Computed values

amorphous In-Ga-Zn oxide (In:Ga:Zn = 1:3:6), mean spectrum of 8 random O atoms, defect-free, quenched sample 1, 1 eV broadening, energy scale calibrated to ZnO's measured peak
functional: r2SCAN with a full core hole
remark: not checked against measurements; a learned potential made the glass
peak cross-section of the O K-edge absorption (1st of 2 peaks): 0.92 Mb
peak cross-section of the O K-edge absorption (2nd of 2 peaks): 0.88 Mb

polar o-Hf₀.₅Zr₀.₅O₂ with 18.8% of the cations replaced by Sm and 4.69% of the O sites left vacant as compensation, zero stress, single Hf₁₃Zr₁₃Sm₆O₆₁ SQS, single domain, axis 1 ∥ long axis, axis 3 ∥ P (fluorite reference)
functional: PBEsol
remark: not checked against measurements; the polar phase is strongly distorted; a more distorted form of the stress-free polar phase is lower
elastic constant C44: 58 GPa
elastic constant C55: 62 GPa
elastic constant C66: 75 GPa

thermal ALD of Rh on Rh(211) from Rh(acac)3, then NH3, doses: 10 Pa for 2 s then 100 Pa for 10 s, with 5 s purges, acac: acetylacetonate
functional: a mean-field microkinetic model on rev-vdW-DF2 (worse than guessing on published processes)
remark: this model missed its lab check; every site acts as a step edge in the model; the model has no sink for the precursor's carbon, so any that stays limits growth; no sign that the precursor is stable; saturation is unsure, as dense layers rebuild the surface; the precursor may go on decomposing, so the real window may end far lower; the film may be impure
highest temperature of the ALD window (scanned from 50 to 400 °C): 400 °C

otherwise bare Si(001)-(2×1), reaction CH3* + H* → CH4(g) (recombinative desorption) at neighbouring atoms of two dimers in one row (Si-CH3 and Si-H), 2.36 nm² surface cell
functional: transition-state theory on rev-vdW-DF2//r2SCAN+rVV10
remark: r2SCAN+rVV10 missed its lab check on barriers
log10 of the rate constant of crossing the barrier in s⁻¹ (400 °C): -5.0
log10 of the rate constant of crossing the barrier in s⁻¹ (600 °C): -0.8
log10 of the rate constant of crossing the barrier in s⁻¹ (800 °C): 1.8
log10 of the rate constant of crossing the barrier in s⁻¹ (1000 °C): 3.6

gas-phase reaction Hf(CH3O)(MeCp)2(CH3) + C6H5OH → Hf(OC6H5)(CH3O)(MeCp)2 + CH4, second reactant: a molecular model of a phenolic hydroxyl; surface modeled: an oxidised carbon mask, or a resist
functional: transition-state theory with Eckart tunneling on PBE0-D3(BJ)//ωB97X-D3(BJ)
remark: not checked against measurements
log10 of the rate constant in cm³ molecule⁻¹ s⁻¹ (100 °C, high-pressure limit): -20.3
log10 of the rate constant in cm³ molecule⁻¹ s⁻¹ (200 °C, high-pressure limit): -19.6
log10 of the rate constant in cm³ molecule⁻¹ s⁻¹ (300 °C, high-pressure limit): -19.0
log10 of the rate constant in cm³ molecule⁻¹ s⁻¹ (400 °C, high-pressure limit): -18.6

gas-phase dissociation Mo(Me-amd) → Mo + Me-amd, Me-amd: N,N'-dimethylacetamidinato
functional: CCSD(T)//ωB97X-D3(BJ)
remark: not checked against measurements
bond dissociation energy at 0 K: 2.75 eV

a-InGaZnO₄ cooled at a rate of 3 × 10¹² K/s, O atom (bonded to 1 Ga and 2 Zn; 2.00 Å from the defect) at interstitial H (charge +1; as a hydroxyl; nearest metals Zn at 2.4 Å, In at 2.6 Å, In at 2.7 Å, Zn at 2.9 Å and Zn at 3.0 Å)
functional: r²SCAN
remark: not checked against measurements; a learned potential made the glass; without the cell's charged background, about 0.2 eV higher per unit of positive charge; with the core hole its sign may differ
initial-state O 1s binding-energy shift (relative to its element's mean in the defect-free film): 0.40 eV
initial-state O 1s binding-energy shift (relative to the same atom without the defect): 0.27 eV

Al dopant at the fcc-Cu Σ27[11̄0](115) STGB, energetically preferred site, 1.00 nm² of boundary area per solute atom
functional: r²SCAN
shortest Al-Cu distance from the solute: 2.54 Å
Bader charge of the Al solute: 1.47 e
Voronoi volume of the Al solute: 12.8 Å³